Calculated properties

Ba2SrLaRu2Nb2O12 in P4_2/nnm / r²SCAN / maximum local magnetic moment 0.34 μB / saturation magnetization 0.04 T / magnitude of the spin polarisation P at the Fermi energy 100 % / lowest energy among non-FM spin configurations, referenced to FM 5 meV per magnetic atom
Sr5BiCuTi5O18 in P3 / r²SCAN (remark: the magnetic order is undecided) / maximum local magnetic moment 1.03 μB / saturation magnetization 0.06 T / lowest energy among non-FM spin configurations, referenced to FM 0.0 meV per magnetic atom